First-principles data

DFT-PBE predicts that trigonal Cu4S3Se (P3m1) has a ρ_calc of 4.821 g/cm³, an average distance from each atom to its closest neighbor of 2.266 Å, an a of 3.691 Å, a lattice parameter c of 12.53 Å and a ⟨d_NN⟩ (Cu site, 4-fold coordination) of 2.294 Å.